Calculated properties

According to binary-encounter-Bethe (BEB) theory on Hartree-Fock orbitals with an ωB97M-V threshold, gaseous BH2(NEtMe) (name: (ethylmethylamino)borane) (remark: not checked against measurements) has a total ionization cross section at an incident electron energy of 70 eV of 12.5 Å², a total ionization cross section at an incident electron energy of 100 eV of 12.2 Å², a total ionization cross section at an incident electron energy of 200 eV of 9.72 Å², a total ionization cross section at an incident electron energy of 500 eV of 5.69 Å² and a total ionization cross section at an incident electron energy of 1000 eV of 3.45 Å². According to binary-encounter-Bethe (BEB) theory on Hartree-Fock orbitals with an ωB97M-V threshold, gaseous Sb(vinyl)3 (name: trivinylantimony) (remark: not checked against measurements) has a total ionization cross section at an incident electron energy of 70 eV of 19.1 Å², a total ionization cross section at an incident electron energy of 100 eV of 18.2 Å², a total ionization cross section at an incident electron energy of 200 eV of 14.0 Å², a total ionization cross section at an incident electron energy of 500 eV of 8.02 Å² and a total ionization cross section at an incident electron energy of 1000 eV of 4.81 Å². According to binary-encounter-Bethe (BEB) theory on Hartree-Fock orbitals with an ωB97M-V threshold, gaseous Rh(CO)2 (name: dicarbonylrhodium) (remark: not checked against measurements; its ionization threshold is unsure; Hartree-Fock's electronic state may differ from DFT's) has a total ionization cross section at an incident electron energy of 70 eV of 11.0 Å², a total ionization cross section at an incident electron energy of 100 eV of 11.1 Å², a total ionization cross section at an incident electron energy of 200 eV of 9.40 Å², a total ionization cross section at an incident electron energy of 500 eV of 5.85 Å² and a total ionization cross section at an incident electron energy of 1000 eV of 3.63 Å². At the binary-encounter-Bethe (BEB) theory on Hartree-Fock orbitals with an ωB97M-V threshold level, gaseous Sn(OAc)2 (name: bis(acetato)tin) (remark: not checked against measurements) shows a total ionization cross section at an incident electron energy of 70 eV of 16.5 Å², a total ionization cross section at an incident electron energy of 100 eV of 16.6 Å², a total ionization cross section at an incident electron energy of 200 eV of 13.8 Å², a total ionization cross section at an incident electron energy of 500 eV of 8.42 Å² and a total ionization cross section at an incident electron energy of 1000 eV of 5.19 Å². According to binary-encounter-Bethe (BEB) theory on Hartree-Fock orbitals with an ωB97M-V threshold, gaseous TaCl4I (name: tetrachloroiodotantalum) (remark: not checked against measurements; Hartree-Fock's electronic state may differ from DFT's) has a total ionization cross section at an incident electron energy of 70 eV of 20.1 Å², a total ionization cross section at an incident electron energy of 100 eV of 19.2 Å², a total ionization cross section at an incident electron energy of 200 eV of 14.8 Å², a total ionization cross section at an incident electron energy of 500 eV of 8.47 Å² and a total ionization cross section at an incident electron energy of 1000 eV of 5.08 Å². According to binary-encounter-Bethe (BEB) theory on Hartree-Fock orbitals with an ωB97M-V threshold, gaseous TaH2Cl2 (name: dichlorodihydridotantalum) (remark: not checked against measurements; Hartree-Fock's electronic state may differ from DFT's) has a total ionization cross section at an incident electron energy of 70 eV of 11.2 Å², a total ionization cross section at an incident electron energy of 100 eV of 10.8 Å², a total ionization cross section at an incident electron energy of 200 eV of 8.39 Å², a total ionization cross section at an incident electron energy of 500 eV of 4.84 Å² and a total ionization cross section at an incident electron energy of 1000 eV of 2.92 Å². At the binary-encounter-Bethe (BEB) theory on Hartree-Fock orbitals with an ωB97M-V threshold level, gaseous SiH3(hmds) (name: (bis(trimethylsilyl)amino)silane) (remark: not checked against measurements) shows a total ionization cross section at an incident electron energy of 70 eV of 29.0 Å², a total ionization cross section at an incident electron energy of 100 eV of 27.9 Å², a total ionization cross section at an incident electron energy of 200 eV of 21.7 Å², a total ionization cross section at an incident electron energy of 500 eV of 12.5 Å² and a total ionization cross section at an incident electron energy of 1000 eV of 7.53 Å². According to binary-encounter-Bethe (BEB) theory on Hartree-Fock orbitals with an ωB97M-V threshold, gaseous GeMe3(OH) (name: hydroxytrimethylgermane) (remark: not checked against measurements) has a total ionization cross section at an incident electron energy of 70 eV of 13.6 Å², a total ionization cross section at an incident electron energy of 100 eV of 13.3 Å², a total ionization cross section at an incident electron energy of 200 eV of 10.5 Å², a total ionization cross section at an incident electron energy of 500 eV of 6.18 Å² and a total ionization cross section at an incident electron energy of 1000 eV of 3.74 Å². At the binary-encounter-Bethe (BEB) theory on Hartree-Fock orbitals with an ωB97M-V threshold level, gaseous MgClI (name: chloroiodomagnesium) (remark: not checked against measurements) shows a total ionization cross section at an incident electron energy of 70 eV of 11.1 Å², a total ionization cross section at an incident electron energy of 100 eV of 10.1 Å², a total ionization cross section at an incident electron energy of 200 eV of 7.36 Å², a total ionization cross section at an incident electron energy of 500 eV of 4.03 Å² and a total ionization cross section at an incident electron energy of 1000 eV of 2.37 Å². At the binary-encounter-Bethe (BEB) theory on Hartree-Fock orbitals with an ωB97M-V threshold level, gaseous IrMeF (name: fluoro(methyl)iridium) (remark: not checked against measurements; Hartree-Fock's electronic state may differ from DFT's; a ground state's spin is unsure) shows a total ionization cross section at an incident electron energy of 70 eV of 9.42 Å², a total ionization cross section at an incident electron energy of 100 eV of 9.42 Å², a total ionization cross section at an incident electron energy of 200 eV of 7.87 Å², a total ionization cross section at an incident electron energy of 500 eV of 4.83 Å² and a total ionization cross section at an incident electron energy of 1000 eV of 2.99 Å². According to binary-encounter-Bethe (BEB) theory on Hartree-Fock orbitals with an ωB97M-V threshold, gaseous IrI3 (name: iridium triiodide) (remark: not checked against measurements; its ionization threshold is unsure; Hartree-Fock's electronic state may differ from DFT's; a ground state's spin is unsure) has a total ionization cross section at an incident electron energy of 70 eV of 20.7 Å², a total ionization cross section at an incident electron energy of 100 eV of 19.2 Å², a total ionization cross section at an incident electron energy of 200 eV of 14.3 Å², a total ionization cross section at an incident electron energy of 500 eV of 8.05 Å² and a total ionization cross section at an incident electron energy of 1000 eV of 4.79 Å². According to binary-encounter-Bethe (BEB) theory on Hartree-Fock orbitals with an ωB97M-V threshold, gaseous SnMe3(SiMe3) (name: trimethyl(trimethylsilyl)tin) (remark: not checked against measurements) has a total ionization cross section at an incident electron energy of 70 eV of 25.1 Å², a total ionization cross section at an incident electron energy of 100 eV of 24.0 Å², a total ionization cross section at an incident electron energy of 200 eV of 18.4 Å², a total ionization cross section at an incident electron energy of 500 eV of 10.5 Å² and a total ionization cross section at an incident electron energy of 1000 eV of 6.30 Å². According to binary-encounter-Bethe (BEB) theory on Hartree-Fock orbitals with an ωB97M-V threshold, gaseous PtI2 (name: platinum diiodide) (remark: not checked against measurements; its ionization threshold is unsure; Hartree-Fock's electronic state may differ from DFT's) has a total ionization cross section at an incident electron energy of 70 eV of 15.3 Å², a total ionization cross section at an incident electron energy of 100 eV of 14.3 Å², a total ionization cross section at an incident electron energy of 200 eV of 10.8 Å², a total ionization cross section at an incident electron energy of 500 eV of 6.13 Å² and a total ionization cross section at an incident electron energy of 1000 eV of 3.67 Å². According to binary-encounter-Bethe (BEB) theory on Hartree-Fock orbitals with an ωB97M-V threshold, gaseous TiOI2 (name: diiodooxotitanium) (remark: not checked against measurements; Hartree-Fock's electronic state may differ from DFT's) has a total ionization cross section at an incident electron energy of 70 eV of 14.0 Å², a total ionization cross section at an incident electron energy of 100 eV of 13.2 Å², a total ionization cross section at an incident electron energy of 200 eV of 10.0 Å², a total ionization cross section at an incident electron energy of 500 eV of 5.74 Å² and a total ionization cross section at an incident electron energy of 1000 eV of 3.45 Å². According to binary-encounter-Bethe (BEB) theory on Hartree-Fock orbitals with an ωB97M-V threshold, gaseous GaMe2(OEt) (name: ethoxodimethylgallium) (remark: not checked against measurements) has a total ionization cross section at an incident electron energy of 70 eV of 15.5 Å², a total ionization cross section at an incident electron energy of 100 eV of 15.3 Å², a total ionization cross section at an incident electron energy of 200 eV of 12.5 Å², a total ionization cross section at an incident electron energy of 500 eV of 7.60 Å² and a total ionization cross section at an incident electron energy of 1000 eV of 4.71 Å². At the binary-encounter-Bethe (BEB) theory on Hartree-Fock orbitals with an ωB97M-V threshold level, gaseous SiH2(NMe2)2 (name: bis(dimethylamino)silane) (remark: not checked against measurements) shows a total ionization cross section at an incident electron energy of 70 eV of 19.0 Å², a total ionization cross section at an incident electron energy of 100 eV of 18.5 Å², a total ionization cross section at an incident electron energy of 200 eV of 14.7 Å², a total ionization cross section at an incident electron energy of 500 eV of 8.56 Å² and a total ionization cross section at an incident electron energy of 1000 eV of 5.17 Å².